Simulation summary

When F4 K1 Y1 [P4/mmm] is calculated with HSE06, the calculated direct band gap is 9.30 eV.

We ran PBEsol on B1 Na1 O2 [P21/c] and found that its theoretical density is 2.44 g/cc. Experimentally, B1 Na1 O2 (hexagonal, R-3c) has a density of 2.464 g/cm³.

When La1 O8 Rb3 V2 [P-3m1] is calculated with r2SCAN, the theoretical density is 3.99 g/cc, the formation energy with respect to competing phases is 34 meV per atom and the cohesion energy is 5.50 eV per atom.

We ran HSE06 on CaBe5N4 [I-4] and found that its calculated direct band gap is 4.67 eV.